Simulation summary

At the RPBE-D3//r²SCAN+rVV10 level, BF3 adsorbed on hydroxylated monoclinic HfO2(-111), with 2.3 terminal OH, 2.3 bridging OH and 2.3 H2O per nm² (coverage 0.76 per nm², intact) (remark: not checked against measurements; a bond of the surface opens) shows an adsorption energy (negative if bound) of -1.38 eV.
According to HSE06-D3//r²SCAN+rVV10, Ni(acac)2 adsorbed on α-cristobalite SiO2(101) with 4.9 single silanols per nm² (coverage 0.61 per nm², intact) (remark: the same calculation in r2SCAN+rVV10 missed its lab check) has an adsorption energy (negative if bound) of -1.56 eV.
According to ωB97M-V//r²SCAN+rVV10, Si(100)-(2×1) with one OH and one H on each dimer (OH all on the same side of the row) and adsorbed H2O2 (coverage 0.85 per nm², intact) (remark: not checked against measurements; at best metastable, as a reacted form is lower in r2SCAN+rVV10) has an adsorption energy (negative if bound) of -0.73 eV.
At the rev-vdW-DF2 level, Ru(chd)(CO)3 adsorbed on Ru(0001) (chd: 1,3-cyclohexadiene) (remark: this method missed its lab check) shows an adsorption energy (negative if bound) of -3.74 eV and a formation energy (against Ru(s), CH4(g), H2O(g) and H2(g)) of 8.28 eV.
At the RPBE-D3//r²SCAN+rVV10 level, Ta(NMe2)5 adsorbed on hydroxylated α-Al2O3(0001), with 15.3 bridging OH per nm² (coverage 0.73 per nm², intact) (remark: not checked against measurements) shows an adsorption energy (negative if bound) of -0.95 eV.
At the HSE06-D3//r²SCAN+rVV10 level, F2 adsorbed on fluorinated β-Ga2O3(010) with 2.9 terminal and 8.7 bridging F per nm² (coverage 0.73 per nm², intact) (remark: not checked against measurements; the surface is metastable, as it has a lower form; at best metastable, as a reacted form is lower in r2SCAN+rVV10) shows an adsorption energy (negative if bound) of -0.04 eV.
At the rev-vdW-DF2 level, pyridine adsorbed on Mo(110), with half a layer of O in threefold hollows (2×1) (coverage 0.89 per nm², intact) (remark: not checked against measurements) shows an adsorption energy (negative if bound) of -1.15 eV.